Computed values

PbTa2SiC2Ge2 in P2
functional: GGA-PBE
remark: doubtful: the cell and its end members may not have kept one structure
ΔE_mix vs. Cmm2 PbSi3C2Ge2 and Cmm2 PbTa3C2Ge2: -41.12 meV atom⁻¹